[one-shot HSE06 on r2SCAN+rVV10 orbitals and geometries] polar o-phase (Pca21) ZrO2 (100) film with 6 layers of metal ions and vacuum on both sides, polar axis c, bare 1×2 supercell (51 Å²), 1 La_Zr and 1 F_O in the outermost cation layer (remark: not checked against measurements; the doped film is only metastable): solution energy (taking up hexagonal La2O3 and HF and giving off monoclinic ZrO2 and H2O) = -2.354 eV per La